Calculated properties

compound; space group; system; theory; cell volume per atom [Å^3/atom]
PbSi2C3; #44; +0.8% [010] uniaxial strain; PET-MAD-S 1.6+D3(BJ) (machine-learned potential); 12.5
NiAu2InSn; #156; at 1.5 GPa; PBE; 20.2
CuPt-ordered InGaSb2; R3m; -; PET-OMat-S (machine-learned potential); 33.3
HfTaNbN3; #44; +3.6% [001] uniaxial strain; PET-OMat-S (machine-learned potential); 11.4
Ti3MoSi3Ge; Pm; -1% biaxial strain in the (001) plane; PBEsol; 14.5
Mg3Hg3Se5S; Cm; +1% biaxial strain in the (001) plane; PET-OMat-S (machine-learned potential); 28.5
IrNiSi2; #25; -; PET-OMat-S (machine-learned potential); 12.8
HfNb2CN2; #164; -; r2SCAN; 11.4